{"compound": "La2MgP2", "system": "slab model of the (100) surface, around 12 Å in thickness, indices relative to the ordered structure's axes, outermost La exchanged for Sm", "method": "hybrid DFT (HSE06)", "magnetic moment [μB per atom]": 0.91}
{"compound": "SnVSe4", "space_group": "C2/m", "system": "2D form, 2 layers thick", "method": "DFT (r2SCAN)", "magnetic moment [μB per atom]": 0.18}
{"compound": "RuNaRb2F6(110) slab", "space_group": "Fm-3m", "system": "9.0 Å thick layer", "method": "hybrid DFT (HSE06)", "magnetic moment [μB per atom]": 0.10}
{"compound": "Pb2FeLiO6", "space_group": "R3", "method": "DFT (PBEsol)", "magnetic moment [μB per atom]": 0.13}
{"compound": "InNi3(0001) slab", "space_group": "P6_3/mmc", "system": "4.2 Å thick layer", "method": "HSE12s", "magnetic moment [μB per atom]": 0.71}
{"compound": "Co3B(100) slab", "space_group": "Pnma", "system": "5.1 Å thick layer", "method": "hybrid DFT (HSE06)", "magnetic moment [μB per atom]": 1.43}
{"compound": "Fe4Mo(110) slab", "space_group": "I4/m", "system": "9.0 Å thick layer", "method": "DFT (PBEsol)", "magnetic moment [μB per atom]": 1.79}
{"compound": "BiMnCaSrO6", "space_group": "Cm", "method": "TASK", "magnetic moment [μB per atom]": 0.36}
{"compound": "MnAl", "space_group": "Pmma", "system": "(100) surface, 21.3 Å film", "method": "DFT (r2SCAN)", "magnetic moment [μB per atom]": 1.48}
{"compound": "PtCo", "space_group": "R3m", "method": "DFT (PBEsol)", "magnetic moment [μB per atom]": 1.01, "lab value": "PtCo (tetragonal, P4/mmm): saturation moment per atom 1.18 μB"}
{"compound": "Ga3Co4Ge(110) slab", "space_group": "P4/mmm", "system": "10.0 Å thick layer", "method": "DFT (PBEsol)", "magnetic moment [μB per atom]": 0.04}
{"compound": "V5MoFe4", "space_group": "P4/mmm", "system": "(110) surface, 8.2 Å film", "method": "vdW-DF2", "remark": "doubtful", "magnetic moment [μB per atom]": 0.21}
{"compound": "CeP2(010) slab", "space_group": "P2_1/c", "system": "6.2 Å thick layer", "method": "DFT (PBEsol)", "magnetic moment [μB per atom]": 0.10}
{"compound": "Zn2CoMn", "space_group": "I4/mmm", "method": "DFT-LDA", "magnetic moment [μB per atom]": 1.11}
{"compound": "AuCo3N", "space_group": "Pm-3m", "method": "DFT (r2SCAN)", "magnetic moment [μB per atom]": 1.01}
{"compound": "Li3SbNi2O6(010) slab", "space_group": "C2/m", "system": "13.4 Å thick layer", "method": "DFT (PBEsol)", "magnetic moment [μB per atom]": 0.33}
{"compound": "ReMn3O6(010) slab", "space_group": "P2_1/c", "system": "10.5 Å thick layer", "method": "r²SCAN+rVV10", "remark": "not the ground state; doubtful", "magnetic moment [μB per atom]": 1.20}
{"compound": "TlMnSbI6", "space_group": "P312", "system": "(11-20) surface, 7.5 Å film", "method": "hybrid DFT (HSE06)", "magnetic moment [μB per atom]": 0.56}
{"compound": "CrNbTe5(100) slab", "space_group": "P2_1/m", "system": "8.8 Å thick layer", "method": "DFT-LDA", "magnetic moment [μB per atom]": 0.24}
{"compound": "SrCoAsO6", "space_group": "P312", "system": "(11-20) surface, 9.7 Å film", "method": "DFT (PBEsol)", "magnetic moment [μB per atom]": 0.22}
{"compound": "PdMnTe4", "space_group": "C2/m", "method": "DFT (PBEsol)", "magnetic moment [μB per atom]": 0.42}
{"compound": "Mn2B(100) slab", "space_group": "I4/mcm", "system": "7.5 Å thick layer", "method": "DFT (PBEsol)", "remark": "doubtful", "magnetic moment [μB per atom]": 0.45}
{"compound": "FeScC2", "space_group": "P4/nmm", "method": "PBEsol+SOC", "magnetic moment [μB per atom]": 0.28}
{"compound": "Al2Pt3Ni3", "space_group": "Fmmm", "method": "DFT (r2SCAN)", "magnetic moment [μB per atom]": 0.23}